Relaxed structures from a DFT study of these cases:
- atomic Si on the Al-terminated Al3Ti(110) surface; 1.4 Si atoms/nm²
- subsurface interstitial Si under the Al-terminated Al3Ti(110) surface; 1.4 Si atoms/nm²
- inward diffusion of Si at the Al-terminated Al3Ti(110) surface; 1.4 Si atoms/nm²
- outward diffusion of Si at the Al-terminated Al3Ti(110) surface; 1.4 Si atoms/nm²
- the transition state for diffusion of Si into the Al-terminated Al3Ti(110) surface; 1.4 Si atoms/nm²

They can include metastable forms, forms that only their symmetry keeps from distorting, and reference structures, such as a clean host or a free molecule. Many lattices were held, and may come from another functional. Learned potentials proposed many of the starting structures, and made any amorphous part.

A slab (42 Al, 1 Si and 12 Ti atoms), relaxed in rev-vdW-DF2 with the first 18 atoms held:
55
Lattice="9.1961 0 0 -4.0263 7.6053 0 0 0 24.3" pbc="T T F"
Al 4.598 0 5.5
Al 6.992 1.268 5.5
Al 0.191 2.535 5.5
Al 2.585 3.803 5.5
Al 4.979 5.07 5.5
Al -1.823 6.338 5.5
Ti 0 0 6.854
Al 2.394 1.268 6.854
Ti 4.789 2.535 6.854
Al -2.013 3.803 6.854
Ti 0.381 5.07 6.854
Al 2.776 6.338 6.854
Al 4.598 0 8.209
Al 6.992 1.268 8.209
Al 0.191 2.535 8.209
Al 2.585 3.803 8.209
Al 4.979 5.07 8.209
Al -1.823 6.338 8.209
Al 4.79 2.533 9.54
Ti 2.395 1.268 9.636
Ti -2.013 3.802 9.636
Al 0.383 5.069 9.576
Ti 2.776 6.338 9.632
Al 5.17 7.603 9.576
Al 6.994 1.265 10.933
Al 0.191 2.534 10.947
Al 2.584 3.805 10.934
Al 4.978 5.072 10.934
Al -1.822 6.338 10.947
Al 0.574 7.603 10.933
Ti 4.789 2.535 12.19
Al 2.384 1.26 12.335
Al -2 3.808 12.335
Ti 0.392 5.076 12.299
Al 2.777 6.335 12.329
Ti 5.159 7.6 12.299
Al 7.005 1.258 13.644
Al 2.574 3.811 13.645
Al 4.979 5.084 13.645
Al 0.572 7.59 13.644
Al 0.191 2.535 13.664
Al -1.823 6.338 13.663
Al 4.792 2.53 14.772
Ti 2.421 1.282 15.106
Ti 7.157 3.789 15.105
Ti 2.776 6.337 15.054
Al 0.013 0.007 15.197
Al 0.368 5.063 15.198
Al 6.988 1.237 16.333
Al 0.19 2.536 16.323
Al 2.59 3.832 16.333
Al 4.952 5.083 16.333
Al -1.823 6.339 16.322
Al 0.599 7.592 16.333
Si 4.789 2.536 17.22

A slab (42 Al, 1 Si and 12 Ti atoms), relaxed in rev-vdW-DF2 with the first 18 atoms held:
55
Lattice="9.1961 0 0 -4.0263 7.6053 0 0 0 24.3" pbc="T T F"
Al 4.598 0 5.5
Al 6.992 1.268 5.5
Al 0.191 2.535 5.5
Al 2.585 3.803 5.5
Al 4.979 5.07 5.5
Al -1.823 6.338 5.5
Ti 0 0 6.854
Al 2.394 1.268 6.854
Ti 4.789 2.535 6.854
Al -2.013 3.803 6.854
Ti 0.381 5.07 6.854
Al 2.776 6.338 6.854
Al 4.598 0 8.209
Al 6.992 1.268 8.209
Al 0.191 2.535 8.209
Al 2.585 3.803 8.209
Al 4.979 5.07 8.209
Al -1.823 6.338 8.209
Ti 2.396 1.263 9.606
Al 4.791 2.53 9.558
Ti 7.179 3.805 9.636
Al 0.377 5.077 9.607
Ti 2.774 6.342 9.636
Al 5.171 7.6 9.558
Al 6.994 1.272 10.936
Al 0.196 2.542 10.904
Al 2.575 3.801 10.903
Al 4.972 5.07 10.936
Al -1.818 6.338 10.936
Al 0.568 7.6 10.936
Ti 4.796 2.536 12.249
Ti 5.164 7.599 12.249
Al 2.398 1.257 12.278
Al -2.016 3.82 12.332
Al 2.763 6.349 12.332
Ti 0.387 5.059 12.476
Al 0.129 2.346 13.539
Al 2.775 3.747 13.538
Al 4.591 0.146 13.636
Al -1.939 6.424 13.636
Al 6.957 1.268 13.661
Al 4.998 5.1 13.663
Ti 2.366 1.317 15.064
Al 4.901 2.643 15.054
Ti -1.837 3.9 15.058
Si 0.928 4.038 15.066
Ti 2.595 6.247 15.057
Al 5.016 7.572 15.055
Al -0.138 6.051 15.417
Al 6.988 1.304 16.318
Al 4.946 5.093 16.32
Al 0.212 2.216 16.55
Al 4.554 0.499 16.614
Al 2.835 3.6 16.552
Al -2.213 6.648 16.611

A slab (42 Al, 1 Si and 12 Ti atoms), relaxed in rev-vdW-DF2 with the first 18 atoms held:
55
Lattice="9.1961 0 0 -4.0263 7.6053 0 0 0 24.3" pbc="T T F"
Al 4.598 0 5.5
Al 6.992 1.268 5.5
Al 0.191 2.535 5.5
Al 2.585 3.803 5.5
Al 4.979 5.07 5.5
Al -1.823 6.338 5.5
Ti 0 0 6.854
Al 2.394 1.268 6.854
Ti 4.789 2.535 6.854
Al -2.013 3.803 6.854
Ti 0.381 5.07 6.854
Al 2.776 6.338 6.854
Al 4.598 0 8.209
Al 6.992 1.268 8.209
Al 0.191 2.535 8.209
Al 2.585 3.803 8.209
Al 4.979 5.07 8.209
Al -1.823 6.338 8.209
Ti 2.393 1.267 9.632
Al 4.789 2.533 9.558
Ti -2.013 3.803 9.632
Al 0.382 5.07 9.57
Ti 2.775 6.338 9.626
Al 5.169 7.604 9.57
Al 6.991 1.265 10.934
Al 0.19 2.535 10.943
Al 2.585 3.804 10.933
Al 4.976 5.071 10.934
Al -1.823 6.337 10.943
Al 0.573 7.605 10.934
Al 2.377 1.258 12.322
Ti 4.787 2.535 12.253
Al -1.998 3.81 12.322
Ti 0.391 5.076 12.29
Al 2.774 6.336 12.311
Ti 5.157 7.599 12.291
Al 7.001 1.248 13.641
Al 0.189 2.535 13.647
Al 2.573 3.821 13.641
Al 4.967 5.089 13.642
Al -1.825 6.338 13.647
Al 0.58 7.586 13.641
Si 4.789 2.532 14.769
Ti 2.774 6.338 15.014
Ti 2.484 1.316 15.083
Ti 7.09 3.755 15.083
Al 0.03 0.018 15.188
Al 0.346 5.054 15.187
Al 7.002 1.2 16.324
Al 0.188 2.536 16.295
Al 2.57 3.871 16.322
Al 4.928 5.119 16.324
Al -1.825 6.339 16.294
Al 0.619 7.557 16.323
Al 4.785 2.536 17.26

A slab (42 Al, 1 Si and 12 Ti atoms), relaxed in rev-vdW-DF2 with the first 18 atoms held:
55
Lattice="9.1961 0 0 -4.0263 7.6053 0 0 0 24.3" pbc="T T F"
Al 4.598 0 5.5
Al 6.992 1.268 5.5
Al 0.191 2.535 5.5
Al 2.585 3.803 5.5
Al 4.979 5.07 5.5
Al -1.823 6.338 5.5
Ti 0 0 6.854
Al 2.394 1.268 6.854
Ti 4.789 2.535 6.854
Al -2.013 3.803 6.854
Ti 0.381 5.07 6.854
Al 2.776 6.338 6.854
Al 4.598 0 8.209
Al 6.992 1.268 8.209
Al 0.191 2.535 8.209
Al 2.585 3.803 8.209
Al 4.979 5.07 8.209
Al -1.823 6.338 8.209
Al -0.003 0.005 9.543
Ti 2.415 1.276 9.639
Al 4.794 2.539 9.589
Al 0.375 5.068 9.589
Ti 2.757 6.326 9.639
Ti -2.007 3.791 9.823
Al 6.945 1.091 10.83
Al 0.363 2.475 10.83
Al 4.81 5.146 10.834
Al -1.79 6.521 10.834
Al 2.59 3.801 10.991
Al 0.57 7.601 10.991
Ti -0.01 0.019 12.324
Ti 4.948 2.596 12.343
Ti 0.241 4.972 12.343
Al 2.471 1.304 12.386
Si -1.454 2.746 12.392
Al -2.534 4.785 12.38
Al 2.701 6.295 12.386
Al 2.594 3.8 13.69
Al 0.568 7.596 13.69
Al 6.95 1.072 13.919
Al 0.376 2.459 13.919
Al 4.808 5.164 13.912
Al -1.804 6.532 13.912
Ti -2.004 3.785 14.918
Ti 2.411 1.271 15.17
Ti 2.763 6.326 15.17
Al 4.807 2.539 15.279
Al 0.367 5.057 15.278
Al -4.025 7.603 15.429
Al 2.589 3.795 16.366
Al 0.575 7.598 16.366
Al 7 1.301 16.497
Al 0.158 2.548 16.497
Al 5.015 5.048 16.497
Al -1.825 6.295 16.498

A slab (42 Al, 1 Si and 12 Ti atoms), relaxed in rev-vdW-DF2 with the first 18 atoms held:
55
Lattice="9.1961 0 0 -4.0263 7.6053 0 0 0 24.3" pbc="T T F"
Al 4.598 0 5.5
Al 6.992 1.268 5.5
Al 0.191 2.535 5.5
Al 2.585 3.803 5.5
Al 4.979 5.07 5.5
Al -1.823 6.338 5.5
Ti 0 0 6.854
Al 2.394 1.268 6.854
Ti 4.789 2.535 6.854
Al -2.013 3.803 6.854
Ti 0.381 5.07 6.854
Al 2.776 6.338 6.854
Al 4.598 0 8.209
Al 6.992 1.268 8.209
Al 0.191 2.535 8.209
Al 2.585 3.803 8.209
Al 4.979 5.07 8.209
Al -1.823 6.338 8.209
Ti 2.397 1.267 9.628
Al 4.791 2.532 9.553
Ti -2.014 3.802 9.626
Al 0.38 5.072 9.583
Ti 2.771 6.339 9.626
Al 5.169 7.604 9.574
Al 6.998 1.269 10.926
Al 0.187 2.542 10.94
Al 2.583 3.805 10.926
Al 4.979 5.066 10.931
Al -1.827 6.333 10.934
Al 0.573 7.601 10.943
Ti 4.78 2.501 12.225
Al 2.357 1.282 12.301
Al -2.002 3.809 12.318
Ti 0.399 5.113 12.327
Al 2.801 6.315 12.295
Ti 5.159 7.599 12.298
Si 4.596 0.013 13.604
Al 6.976 1.253 13.634
Al 0.182 2.535 13.641
Al 2.579 3.803 13.633
Al 4.986 5.078 13.634
Al -1.797 6.349 13.636
Al 4.786 2.566 14.869
Ti 2.436 1.255 15.024
Ti 2.736 6.343 14.981
Ti 7.171 3.792 15.059
Al 5.163 7.602 15.198
Al 0.375 5.031 15.263
Al 0.587 7.597 16.234
Al 6.976 1.251 16.32
Al 0.197 2.509 16.282
Al 2.598 3.799 16.321
Al 4.947 5.066 16.309
Al -1.84 6.329 16.275
Al 4.77 2.494 17.49

A slab (42 Al, 1 Si and 12 Ti atoms), relaxed in rev-vdW-DF2 with the first 18 atoms held:
55
Lattice="9.1961 0 0 -4.0263 7.6053 0 0 0 24.3" pbc="T T F"
Al 4.598 0 5.5
Al 6.992 1.268 5.5
Al 0.191 2.535 5.5
Al 2.585 3.803 5.5
Al 4.979 5.07 5.5
Al -1.823 6.338 5.5
Ti 0 0 6.854
Al 2.394 1.268 6.854
Ti 4.789 2.535 6.854
Al -2.013 3.803 6.854
Ti 0.381 5.07 6.854
Al 2.776 6.338 6.854
Al 4.598 0 8.209
Al 6.992 1.268 8.209
Al 0.191 2.535 8.209
Al 2.585 3.803 8.209
Al 4.979 5.07 8.209
Al -1.823 6.338 8.209
Al -0.002 0.003 9.558
Ti 2.392 1.271 9.607
Al 4.787 2.538 9.558
Ti 7.184 3.799 9.636
Al 0.386 5.062 9.609
Ti 2.779 6.335 9.636
Al 6.991 1.263 10.935
Al 0.195 2.54 10.936
Al 2.58 3.803 10.936
Al 4.985 5.07 10.935
Al -1.812 6.338 10.906
Al 0.566 7.597 10.906
Ti 9.188 -0.001 12.246
Ti 4.795 2.542 12.247
Al 2.388 1.281 12.277
Al -1.999 3.792 12.331
Al 2.777 6.321 12.331
Ti 0.375 5.083 12.475
Al 4.656 0.192 13.54
Al -2.013 6.398 13.54
Al 0.196 2.394 13.637
Al 2.699 3.719 13.637
Al 7.028 1.265 13.658
Al 4.962 5.039 13.658
Si -0.155 6.083 15.05
Ti 2.422 1.217 15.061
Al 4.943 2.568 15.052
Ti -1.831 3.896 15.058
Ti 2.596 6.24 15.058
Al 5.057 7.496 15.052
Al 0.909 4.074 15.439
Al 6.995 1.229 16.316
Al 5.01 5.048 16.317
Al 4.577 0.305 16.538
Al -2.063 6.527 16.538
Al 0.235 2.018 16.626
Al 2.988 3.475 16.627

A slab (42 Al, 1 Si and 12 Ti atoms), relaxed in rev-vdW-DF2 with the first 18 atoms held:
55
Lattice="9.1961 0 0 -4.0263 7.6053 0 0 0 24.3" pbc="T T F"
Al 4.598 0 5.5
Al 6.992 1.268 5.5
Al 0.191 2.535 5.5
Al 2.585 3.803 5.5
Al 4.979 5.07 5.5
Al -1.823 6.338 5.5
Ti 0 0 6.854
Al 2.394 1.268 6.854
Ti 4.789 2.535 6.854
Al -2.013 3.803 6.854
Ti 0.381 5.07 6.854
Al 2.776 6.338 6.854
Al 4.598 0 8.209
Al 6.992 1.268 8.209
Al 0.191 2.535 8.209
Al 2.585 3.803 8.209
Al 4.979 5.07 8.209
Al -1.823 6.338 8.209
Al -0.002 0.004 9.548
Ti 2.395 1.267 9.631
Al 4.792 2.53 9.574
Ti -2.013 3.802 9.633
Al 0.38 5.071 9.577
Ti 2.776 6.339 9.636
Al 6.991 1.27 10.938
Al 0.189 2.537 10.935
Al 2.586 3.802 10.94
Al 4.98 5.066 10.911
Al -1.823 6.335 10.934
Al 0.572 7.604 10.944
Ti 5.167 7.601 12.212
Al 2.404 1.27 12.326
Ti 4.798 2.538 12.298
Al -2.014 3.805 12.331
Ti 0.372 5.066 12.301
Al 2.762 6.333 12.335
Al 6.989 1.272 13.646
Al 0.19 2.553 13.644
Al 2.588 3.794 13.638
Al 4.981 5.077 13.587
Al -1.812 6.344 13.639
Al 0.576 7.601 13.654
Al 0.012 0.043 14.86
Ti 2.392 1.263 15.085
Ti 7.141 3.818 15.063
Ti 2.839 6.318 15.102
Al 4.79 2.502 15.22
Al 0.376 5.068 15.249
Si 4.992 5.062 16.115
Al 7.004 1.257 16.34
Al 0.161 2.52 16.325
Al 2.608 3.774 16.282
Al -1.883 6.342 16.324
Al 0.575 7.594 16.305
Al 5.041 7.434 17.498

A slab (42 Al, 1 Si and 12 Ti atoms), relaxed in rev-vdW-DF2 with the first 18 atoms held:
55
Lattice="9.1961 0 0 -4.0263 7.6053 0 0 0 24.3" pbc="T T F"
Al 4.598 0 5.5
Al 6.992 1.268 5.5
Al 0.191 2.535 5.5
Al 2.585 3.803 5.5
Al 4.979 5.07 5.5
Al -1.823 6.338 5.5
Ti 0 0 6.854
Al 2.394 1.268 6.854
Ti 4.789 2.535 6.854
Al -2.013 3.803 6.854
Ti 0.381 5.07 6.854
Al 2.776 6.338 6.854
Al 4.598 0 8.209
Al 6.992 1.268 8.209
Al 0.191 2.535 8.209
Al 2.585 3.803 8.209
Al 4.979 5.07 8.209
Al -1.823 6.338 8.209
Al 4.788 2.535 9.546
Al 9.193 0.001 9.581
Ti 2.39 1.269 9.63
Ti -2.01 3.803 9.629
Al 0.383 5.07 9.582
Ti 2.775 6.338 9.624
Al 6.988 1.261 10.926
Al 0.189 2.537 10.948
Al 2.588 3.812 10.927
Al 4.975 5.078 10.933
Al -1.823 6.339 10.935
Al 0.574 7.599 10.933
Ti 4.787 2.537 12.21
Ti -0.004 0.034 12.324
Al 2.409 1.242 12.304
Al 7.166 3.833 12.303
Ti 0.382 5.04 12.325
Al 2.773 6.34 12.315
Al 7.015 1.281 13.633
Si 0.191 2.535 13.604
Al 2.56 3.795 13.633
Al 4.971 5.078 13.637
Al -1.823 6.34 13.641
Al 0.577 7.605 13.637
Al 4.788 2.542 14.866
Ti 2.37 1.287 15.025
Ti -1.99 3.792 15.021
Ti 2.774 6.342 15.019
Al 0.384 5.113 15.259
Al 5.162 7.575 15.259
Al 0.188 2.541 16.196
Al 4.604 0.024 16.316
Al 6.965 1.267 16.305
Al 2.606 3.82 16.306
Al 4.973 5.051 16.313
Al -1.825 6.343 16.287
Al 4.776 2.534 17.509

A slab (42 Al, 1 Si and 12 Ti atoms), relaxed in rev-vdW-DF2 with the first 18 atoms held:
55
Lattice="9.1961 0 0 -4.0263 7.6053 0 0 0 24.3" pbc="T T F"
Al 4.598 0 5.5
Al 6.992 1.268 5.5
Al 0.191 2.535 5.5
Al 2.585 3.803 5.5
Al 4.979 5.07 5.5
Al -1.823 6.338 5.5
Ti 0 0 6.854
Al 2.394 1.268 6.854
Ti 4.789 2.535 6.854
Al -2.013 3.803 6.854
Ti 0.381 5.07 6.854
Al 2.776 6.338 6.854
Al 4.598 0 8.209
Al 6.992 1.268 8.209
Al 0.191 2.535 8.209
Al 2.585 3.803 8.209
Al 4.979 5.07 8.209
Al -1.823 6.338 8.209
Al 4.791 2.536 9.547
Al -0.005 0.009 9.56
Ti 2.394 1.269 9.628
Ti -2.012 3.8 9.625
Al 0.384 5.062 9.586
Ti 2.775 6.337 9.623
Al 6.997 1.266 10.93
Al 2.588 3.802 10.937
Al 4.983 5.071 10.926
Al -1.822 6.335 10.936
Al 0.573 7.604 10.937
Al 0.194 2.54 10.992
Ti 4.809 2.538 12.21
Al 2.401 1.274 12.322
Al -1.997 3.804 12.315
Ti 0.385 5.064 12.329
Al 2.769 6.325 12.303
Ti 5.166 7.603 12.251
Al 2.575 3.789 13.643
Al 4.98 5.049 13.634
Al -1.827 6.331 13.639
Al 0.581 7.582 13.64
Al 6.996 1.292 13.652
Al 0.171 2.56 13.814
Si -4.023 7.598 14.762
Al 4.755 2.525 14.859
Ti 7.13 3.818 15.038
Ti 2.869 6.374 15.029
Ti 2.342 1.213 15.099
Al 0.453 5.029 15.246
Al 4.696 0.06 16.31
Al 2.67 3.793 16.332
Al -1.752 6.29 16.33
Al 7.115 1.304 16.361
Al 5.007 5.155 16.351
Al 0.27 0.361 17.207
Al 4.949 2.608 17.474

A slab (42 Al, 1 Si and 12 Ti atoms), relaxed in rev-vdW-DF2 with the first 18 atoms held:
55
Lattice="9.1961 0 0 -4.0263 7.6053 0 0 0 24.3" pbc="T T F"
Al 4.598 0 5.5
Al 6.992 1.268 5.5
Al 0.191 2.535 5.5
Al 2.585 3.803 5.5
Al 4.979 5.07 5.5
Al -1.823 6.338 5.5
Ti 0 0 6.854
Al 2.394 1.268 6.854
Ti 4.789 2.535 6.854
Al -2.013 3.803 6.854
Ti 0.381 5.07 6.854
Al 2.776 6.338 6.854
Al 4.598 0 8.209
Al 6.992 1.268 8.209
Al 0.191 2.535 8.209
Al 2.585 3.803 8.209
Al 4.979 5.07 8.209
Al -1.823 6.338 8.209
Al 4.789 2.535 9.545
Ti 2.395 1.268 9.63
Ti -2.013 3.803 9.624
Al 0.383 5.071 9.571
Ti 2.775 6.338 9.63
Al 5.169 7.604 9.591
Al 6.996 1.266 10.932
Al 0.191 2.534 10.939
Al 2.585 3.805 10.934
Al 4.98 5.074 10.932
Al -1.823 6.338 10.939
Al 0.574 7.604 10.934
Ti 4.789 2.535 12.206
Al 2.383 1.261 12.324
Al -2.002 3.808 12.31
Ti 0.394 5.077 12.287
Al 2.782 6.341 12.324
Ti 5.164 7.603 12.361
Al 6.978 1.292 13.629
Al 0.176 2.561 13.634
Al 2.577 3.806 13.638
Al 4.992 5.045 13.629
Al -1.81 6.311 13.634
Al 0.571 7.598 13.638
Al 4.753 2.517 14.876
Ti 2.852 6.378 15.034
Ti 2.318 1.227 15.066
Ti 7.165 3.794 15.065
Si 0.002 0.002 15.233
Al 0.402 5.082 15.199
Al 4.611 0.006 16.327
Al 6.981 1.278 16.307
Al 0.161 2.539 16.28
Al 2.597 3.811 16.328
Al 4.981 5.055 16.308
Al -1.837 6.312 16.28
Al 4.773 2.527 17.529
